DFT results

DD-RSH-CAM predicts that a Clᵢ center in 1T-HfS₂ has a Cl–Hf nearest-neighbour bond length for charge -1 of 2.53 angstrom.